oxygen vacancy (V_O) close to the interface between amorphous Al2O3 and amorphous SiO2, 2.1 Å from interface 2 in a-Al2O3, coordinated by 3 Al by DFT (r2SCAN) (remark: one site in one model; a metastable level in HSE06; the glass itself may hold the carrier; the same calculation in HSE06 missed its lab check) -> Et − Ev (0/-1), a-Al2O3 4.24 eV, Et − Ev (-1/-2), a-Al2O3 4.34 eV
cubic carbon (Fd-3m, No. 227), Li interstitial by DD-RSH-CAM (remark: the carriers may be the host's own; a lower state may be missing; this method missed its lab check on levels) -> zero-phonon line energy E_ZPL for capture of a hole by the defect with charge 0 4.92 eV, reorganization energy for hole capture by the q = 0 defect 1.38 eV, avg. phonon energy (h⁺ capture at q = 0) 80 meV, lower bound on the HR factor for hole capture at charge 0 17.3, classical hole capture barrier from the configuration coordinate diagram (initial charge 0) 2.27 eV, luminescence band maximum for radiative capture of a hole by the defect with charge 0 3.54 eV
aqueous [MgCl(H2O)5]⁺, octahedral, singlet by B3LYP-D4/C-PCM with no outer waters -> harmonic frequency of the highest-energy normal mode 3841 1/cm
reaction Cl2* → 2 Cl* on Si-terminated C49-TiSi2(021) (axes a < c < b) by optB88-vdW//rev-vdW-DF2 (remark: the same calculation in rev-vdW-DF2 missed its lab check; no saddle, as the path falls straight to the products; a reactant or product has no intact minimum) -> maximum energy along the proposed reaction path, relative to the gas-phase reactant -0.93 eV
amorphous 5:1:3 indium-gallium-zinc oxide, Zn atom (bonded to 3 O; to 4 O without the defect; 1.77 Å from the defect) at an O vacancy (charge 0; the missing O was bonded to 2 In and 2 Zn; nearest metals In at 1.4 Å, Zn at 1.8 Å, Zn at 2.6 Å, In at 2.6 Å and Zn at 3.1 Å) by DFT (r2SCAN) (remark: such values missed their lab check; a learned potential made the glass) -> ⁶⁷Zn C_Q -6.6 MHz, ηQ 0.44
freestanding (010)-oriented monoclinic Hf0.5Zr0.5O2 (P21/c) thin film with a thickness of 6 cation layers, Hf and Zr on alternating planes, each surface covered with 2 NH3 per 27 Å² cell by r2SCAN+rVV10 (remark: not checked against measurements) -> surface energy (mean of both faces, relative to the crystal and free NH3 at 0 K) 0.71 J m-2, formation energy relative to monoclinic P21/c bulk and gas-phase NH3 at 0 K 195.6 meV per cation, adsorption energy per NH3 relative to the bare film (negative if favorable) -0.812 eV
amorphous Al2O3 surface bearing 7.2 OH groups per nm², reaction Hacac → acac* + H* (by O-H scission; Hacac = acetylacetone (enol)), 1.11 nm² supercell, gas pressure 10 Pa by transition-state theory on rev-vdW-DF2//r2SCAN+rVV10 (remark: this method missed its lab check on sticking probabilities; a lower path may exist; one patch of a glass that a learned potential made; the slab has a lower form; with estimated vibrations) -> common logarithm of the forward reaction rate coefficient (per second, from the adsorbed state) at 250 °C 4.1
TiO2:Al (rutile, 2 Al_Ti + 1 V_O in 16 f.u.), epitaxial (100) film at a biaxial strain of +1%, most stable of the arrangements tested, P1 structure, in the ideal rutile frame by r2SCAN+rVV10 (remark: not checked against measurements; the rutile cell can't hold a distortion that may lower it) -> length of lattice vector a 4.515 Å, unit-cell dimension b 4.614 Å, unit cell parameter c 2.970 Å, V_cell/Z 30.94 Å^3, maximum lattice angle deviation from 90° 1.1 degrees
Ta (Im-3m), free-standing 1.73 nm diameter [111] nanowire, 37 atoms per repeat by DFT (r2SCAN) (remark: magnetic here, unlike the bulk, perhaps spuriously) -> average change in bond distances from the unrelaxed bulk cut to the optimized geometry -1.5 %, largest center-to-center distance between atoms across the nanowire 15.7 Å
amorphous 1:3:6 indium-gallium-zinc oxide, Zn atom (bonded to 4 O; 3.37 Å from the defect) at interstitial H (charge +1; as a hydroxyl; nearest metals Ga at 2.4 Å, Zn at 2.4 Å, Zn at 2.6 Å, Ga at 3.2 Å and Zn at 3.4 Å) by LAK on r2SCAN geometries (remark: such values missed their lab check; a learned potential made the glass) -> ⁶⁷Zn C_Q 19.4 MHz
aqueous Si-Br scission on post-halogen-etch Si (SiH(SiH3)2-Br cluster) with F⁻ as the attacking species, 3 added explicit waters, c(etchant) = 1 mol/L, along the associative path by ωB97M-V/SMD//B3LYP-D4 (remark: this method missed its lab check; rough, as its top isn't a saddle) -> electronic part (gas phase) of the Gibbs activation barrier at 25 °C -66.4 kJ/mol, implicit solvation contribution to the free energy barrier at 25 °C 37.6 kJ/mol, ZPE contribution to ΔG‡ at 25 °C 6.6 kJ/mol, thermal enthalpy contribution to the Gibbs free energy of activation at 25 °C 0.4 kJ/mol, ΔG‡ − ΔH‡ at 25 °C (entropic term, −TΔS‡) 54.1 kJ/mol
the gas-phase dissociative ionization e⁻ + VH → V + H⁺ + 2 e⁻ by CCSD(T)//ωB97X-D3(BJ) (remark: not checked against measurements; a ground state's spin is unsure) -> thermochemical threshold Eth(0 K) 15.95 eV
acac ligand loss from adsorbed Rh(acac)(CO) to give Rh(CO)* and acac* on Rh(111), acac: acetylacetonate by harmonic transition-state theory on r2SCAN+rVV10//rev-vdW-DF2 (remark: the same calculation in rev-vdW-DF2 missed its lab check on barriers; the slab's lower magnetic state isn't used) -> log10 k_fwd (s⁻¹) at 200 °C 3.5, log10 k_fwd (s⁻¹) at 300 °C 5.3, log10 k_fwd (s⁻¹) at 400 °C 6.6, log₁₀(k_−1/s⁻¹), reverse step, per site with θ = 1 for each reacting adsorbate, T = 300 °C 9.6
tetragonal moly disilicide, (111)-oriented single crystal, current in the (111) plane at 90° to [1-10], completely diffuse boundary scattering at the surfaces by r2SCAN + a Boltzmann size-effect model (remark: not checked against measurements; its bulk resistivity comes from a calculation that missed its lab check) -> electrical resistivity at T = 295 K for a square cross-section interconnect line with 5 nm width 86.9 μΩ·cm, electrical resistivity at T = 295 K for a square cross-section interconnect line with 10 nm width 49.1 μΩ·cm, electrical resistivity at T = 295 K for a square cross-section interconnect line with 20 nm width 30.3 μΩ·cm
amorphous InGaZnO4 with 6.9 OH per nm², C atom (bonded to 3 H and N; one of 8 alike) of intact adsorbed Sn(NMe2)4, coverage 0.86 per nm² by PBEsol ΔSCF on r2SCAN+rVV10 geometries (remark: its lab check passed, but had no case like this; one small patch, and a learned potential made the glass; the surface is metastable, as it has a lower form; at best metastable, as a reacted form is lower) -> EB(C 1s) (adsorbate-free surface E_vac = 0, calibrated to one experimental line) 290.43 eV
bare Mo(110) surface, reaction Hf(NMe2)4 → Hf(NMe2)3* + NMe2* (Hf(NMe2)4 = tetrakis(dimethylamido)hafnium) at a full inhibitor layer of pyridine (bound by pyridine → C5H4N* + ½ H2; 4.6 per nm²), less one molecule per cell,, 1.54 nm² supercell, gas pressure 10 Pa by transition-state theory on optB88-vdW//r2SCAN+rVV10 (remark: not checked against measurements; with estimated vibrations) -> common logarithm of the net per-site reaction rate in s⁻¹ at 150 °C, competition from other reactions ignored -20.8, common logarithm of the net per-site reaction rate in s⁻¹ at 250 °C, competition from other reactions ignored -18.0, common logarithm of the net per-site reaction rate in s⁻¹ at 350 °C, competition from other reactions ignored -16.4
antipolar Pbca phase of ZrO2 with 3.12% of anion sites occupied by N and 1.56% of O sites left vacant for charge compensation, no external stress, supercell composition Zr32O61N2 by DFT-LDA (remark: not checked against measurements) -> shortest pseudocubic lattice parameter 4.994 Å, middle pseudocubic lattice parameter 5.052 Å, pseudocubic long-axis length 5.206 Å
gaseous GaH3(thf), name: trihydrido(tetrahydrofuran)gallium by CCSD(T)//ωB97X-D3(BJ) (remark: not checked against measurements; the ion is at best metastable; a dipole-bound anion wouldn't show in this basis) -> adiabatic electron affinity for forming the anion as weakly bound fragments -0.18 eV
a-Ga2O3, O atom (bonded to 3 Ga; 2.89 Å from the defect) at an O vacancy (charge 0; the missing O was bonded to 3 Ga; nearest metals Ga at 1.5 Å, Ga at 1.6 Å, Ga at 2.5 Å, Ga at 3.3 Å and Ga at 3.3 Å) by HSE06 on r2SCAN geometries (remark: such values missed their lab check; a learned potential made the glass) -> ¹⁷O quadrupole coupling constant (C_Q) 5.26 MHz
amorphous 4:2:3 indium-gallium-zinc oxide, In atom (neighbours O at 2.05, 2.10, 2.14, 2.14 and 2.29 Å; nearest metal Ga at 2.95 Å; 4.74 Å from the defect) at an O vacancy (charge +1; the missing O was bonded to 1 In, 1 Ga and 2 Zn; nearest metals Ga at 1.7 Å, Zn at 2.1 Å, Zn at 2.2 Å, In at 2.4 Å and Zn at 3.5 Å) by LAK on r2SCAN geometries (remark: a learned potential made the glass; this form is never the stable one in HSE06) -> local s spin magnetization inside the PAW sphere 0.003 electrons, p component of the local spin magnetization in the PAW sphere 0.002 electrons, nd↑ − nd↓ in the atom's PAW sphere 0.000 electrons
pristine Co(0001), surface Co atom (bonded to 9 Co, and to Hf of the adsorbate; 0.1 Å below the adsorbate-free surface's top heavy atom) beside the adsorbed product of the step HfCl4 → HfCl3* + Cl*, surface coverage 1.19 nm⁻² by r2SCAN on r2SCAN+rVV10 geometries (remark: the product may have lower forms) -> ground-state Bader charge of Co -0.51 e, Q_Bader of Co (final state, incl. core-hole charge) -0.51 e, ground-state spin moment on the cobalt atom 1.37 μB, local spin moment ms(Co) with the core hole present 0.26 μB
Al2Y (Fd-3m), 0.2 at.% excess Y by RPBE + transition-state theory with r2SCAN vibrations (remark: the same calculation in r2SCAN missed its lab check on diffusion in compounds; a lower path may exist) -> diffusion activation energy Q of Y for net transport, not tracer diffusion, at 300 °C 1.78 eV, log10 of the mass-transport (non-tracer) diffusion coefficient of Y in cm²/s at 100 °C -28.8, log10 of the mass-transport (non-tracer) diffusion coefficient of Y in cm²/s at 300 °C -20.4, log10 of the mass-transport (non-tracer) diffusion coefficient of Y in cm²/s at 400 °C -18.1
isolated neutral Be–Br diatomic system, lowest electronic state found, relative to the separated-atom limit by scalar-relativistic PBE0 (remark: not checked against measurements) -> interatomic potential energy U(r) at r = 1.4 Å 2.043 eV, interatomic potential energy U(r) at r = 1.5 Å -0.459 eV, interatomic potential energy U(r) at r = 1.6 Å -2.019 eV
wurtzite AlN with La on 16.7% of the cation sites, with the dopants filling adjacent basal planes in turn, stress-free, Al40La8N48 cell by r2SCAN+rVV10 -> mean atomic charge of Al from Bader analysis 2.49 e, mean atomic charge of La from Bader analysis 1.69 e, mean atomic charge of N from Bader analysis -2.35 e
bare W(110) surface, Hf(NO3)4 adsorbed on a full inhibitor layer of aniline (bound by aniline → C6H6N* + ½ H2; 2.0 per nm²), less one molecule per cell,, A = 1.48 nm² per cell by r2SCAN+rVV10 (remark: not checked against measurements; the adsorbed precursor is ionized, so this holds only at about one per cell) -> non-dissociative adsorption energy (negative if bound) -0.86 eV
cubic platinum (Fm-3m, No. 225), freestanding 4.07-nm-thick (111)-oriented thin film, 18 atomic layers thick, [10-1] transport direction, T = 300 K by PBEsol + non-self-consistent spin-orbit coupling (remark: not checked against measurements) -> ballistic conductance normalised to width 81.0 G₀/nm, ballistic conductance normalised to cross-sectional area 1.54 ×10¹⁵ S/m², ballistic G/A as a fraction of the bulk value 0.875, conductivity relative to bulk at the same constant relaxation time 0.747
the gas-phase dissociative ionization e⁻ + CH2=CHCN → CH2CCN + H⁺ + 2 e⁻, parent molecule: acrylonitrile by r2SCAN-D4//ωB97X-D3(BJ) -> thermochemical threshold Eth(0 K) 17.73 eV
β-Si3N4(0001) with mixed OH/NH termination (6.0 and 6.0 groups per nm², respectively), reaction O-H* + RuCp2 → O-Ru(C5H5)* + CpH (RuCp2 = bis(cyclopentadienyl)ruthenium), 1.50 nm² supercell, gas pressure 10 Pa by transition-state theory on ωB97M-V//r2SCAN+rVV10 (remark: r2SCAN+rVV10 missed its lab check on sticking probabilities; the slab has a lower form) -> Arrhenius activation energy of the reaction from the adsorbed state at 250 °C 2.13 eV, common logarithm of the forward reaction rate coefficient (per second, from the adsorbed state) at 250 °C -7.9, log10 kr (reverse reaction, kr in s⁻¹) at 250 °C 7.0, lg of the reactive collision probability at the surface at 250 °C -19.4
gaseous CF3CH2CHF2, name: 1,1,1,3,3-pentafluoropropane by PBE0-D3(BJ)//ωB97X-D3(BJ) -> VIE 12.67 eV
SrTiO3 (perovskite, 4 f.u.) with Al-for-Ti substitution (×1) and interstitial H (×1), lowest-energy configuration found, zero stress, space group P1, pseudocubic axes with a ≤ b ≤ c by PBEsol on r2SCAN+rVV10 geometries (remark: not checked against measurements) -> average Born effective charge of H along the a axis 0.73 e, average H Born charge Z* parallel to b 0.33 e, mean H Born charge Z* parallel to the c axis 0.86 e
H-transfer step from adsorbed CH2NH to the Ru(10-15) surface, CH2NH* → CH2N* + H* by optB88-vdW//rev-vdW-DF2 (remark: the same calculation in rev-vdW-DF2 missed its lab check) -> activation energy from the adsorbed reactant 1.18 eV, TS energy vs. gas-phase reactant -1.10 eV
(101)-oriented α-cristobalite SiO2 with 4.9 single surface silanol groups per square nanometer, etch step (*O)2SiF2 + HBr(g) → (*O)SiBrF2 + *OH (HBr breaking the Si-O back bond; once the site has reacted with 1 HF), simulation cell of 1.63 nm² by transition-state theory on HSE06-D3(BJ)//r2SCAN+rVV10 with a ωB97M-V cluster correction (remark: r2SCAN+rVV10 missed its lab check on barriers) -> log10 of the elementary-step rate per free surface site in s⁻¹ from the gas at p = 1 Torr and T = 25 °C -19.2, log10 of the elementary-step rate per free surface site in s⁻¹ from the gas at p = 1 Torr and T = 250 °C -10.2, log10 of the elementary-step rate per free surface site in s⁻¹ from the gas at p = 1 Torr and T = 600 °C -5.3, log10(k/s⁻¹) for barrier crossing from the adsorbed state at 25 °C -15.8, log10(k/s⁻¹) for barrier crossing from the adsorbed state at 250 °C -3.9, log10(k/s⁻¹) for barrier crossing from the adsorbed state at 600 °C 2.4